Computed values

At the HSE06 level, interstitial Y in c-Si (in its lowest form at each charge) (remark: the spin is unsure; a charge isn't stable at this strain) shows a transition level above the valence band top at +2% biaxial strain in the (001) plane in the most favourable orientation (+1/0) of 0.848 eV.